Calculated properties

K₃CdTl₅ (Cmcm, no. 63)
functional: r²SCAN+rVV10
magnetic moment: 0.00 μB per atom

Na₃Co(BO₃)₂ (P1̄, no. 2)
functional: HSE06
computed E_g: 2.52 eV